Computed values

Compound	Symmetry	Functional	Result
Ba3MnNpS6	R-3c	HSE06	calculated min. direct gap 1.67 eV
AgGaCr2O8	P-3	HSE06	calculated min. direct gap 3.16 eV; calculated band gap with SOC 3.04 eV
SrSn2Se3	P-3m1	r²SCAN+rVV10	calculated min. direct gap 0.57 eV; calculated band gap with SOC 0.52 eV
molybdenum trichloride oxide	P21/c	r²SCAN+U+rVV10	calculated min. direct gap 2.53 eV